Calculated properties

crystal & symmetry & system & method & remark & result \\
\hline
Sn3InSe4 & P4/mmm & (110)-oriented surface, 5.9 Å film & HSE03 & - & theoretical band gap 0.00 eV \\
GaCuMg4 & C2/c & (001)-oriented surface, 4.8 Å film & r²SCAN+SOC & - & theoretical band gap 0.00 eV \\
AuRh2Y5 & Fmmm & - & optB88-vdW & - & density of states within about 0.4 eV of the Fermi level 0.907 states/eV per atom \\
BiRb3S4 & I-43m & - & TASK & - & mean electron mass 1.50 electron masses \\
Ni6Sb & P4/mmm & - & LDA & - & density of states within about 0.4 eV of the Fermi level 1.343 states/eV per atom; spin polarisation near the Fermi level -38.55 %; largest spin moment on one atom 0.593 μB \\
TiV2Nb2Cr2 & C2/m & - & PBEsol & - & density of states within about 0.4 eV of the Fermi level 1.155 states/eV per atom; highest zone-centre vibration of the computed cell 296.8 cm⁻¹; energy of mixing from Ti3Nb2Cr2 and V3Nb2Cr2 in the C2/m structure -6.502 meV/atom \\
Sc6Ir3RhCu2 & Cm & - & r2SCAN & - & volume 16.8 Å³ per atom \\
Fe4MnSc & F-43m & V(Mn)^{0}, 24-atom cell, from the pure elements & MACE-MPA-0 (machine-learned potential) & - & defect formation energy 2.14 eV \\
Ni2PdCo & P-6m2 & (11-20)-oriented surface, 6.4 Å film & EAM (force field) & - & surface energy 1.85 J/m² \\
Hg2Zn2SeTe3 & P3m1 & (11-20) surface, 8.7 Å film & HSEsol & - & ionization potential 5.81 eV \\
Heusler InCu2Y & Fm-3m & (110)-oriented surface, 9.2 Å film & HSE06 & doubtful: it includes the strain energy of another functional's geometry & surface energy 1.34 J/m² \\
skutterudite iridium triarsenide & - & Pd(Ir), 1 in 8 & HSE06 & doubtful: it includes the strain energy of another functional's geometry & substitution energy 1.92 eV \\
BaRh2GaAs & I4mm & Al substituting for Ga, 1 in 5 & HSE06 & - & density of states within about 0.4 eV of the Fermi level 0.236 states/eV per atom \\
IrAl6Si2 & P31m & Pt substituting for Ir, 1 in 6 & HISS & doubtful & density of states within about 0.4 eV of the Fermi level 0.200 states/eV per atom \\
SrS3 & Aea2 & (100) surface, 16.9 Å film & HSE06 & - & theoretical band gap 2.17 eV \\
Zn2Sn4Cd2O7N & Cm & middle pair & HSE06+D3(BJ) & doubtful: it includes the strain energy of another functional's geometry & interaction energy of the pair (negative for attraction) -0.843 eV \\